Computed values

At the transition-state theory on r2SCAN+rVV10 (no better than guessing on published processes) level, the initial uptake of bis(ethylcyclopentadienyl)ruthenium after the inhibitor acetylacetone (enol) (100 Pa; a layer with a one-molecule gap in each cell wherever it stays) on wurtzite CoO(0001) with 5.7 bridging OH per nm² (a model of cobalt's native oxide) versus methylated amorphous SiO2 (a model of SiOCH), with 2.8 Si-CH3 and 1.4 OH per nm² (precursor at 10 Pa) (remark: this method missed its lab check on sticking probabilities; first steps on ideal surfaces, not a film's selectivity; one patch of a glass that a learned potential made; the slab may have a lower form; this approach missed its lab check on selectivity; uptake on SiOCH may be too high; uptake on oxidised Co is rough) shows a log10 of the uptake rate ratio, surface-oxidized Co versus SiOCH, 250 °C of 6.7 and a log10 of the uptake rate ratio, surface-oxidized Co versus SiOCH, 350 °C of 5.5.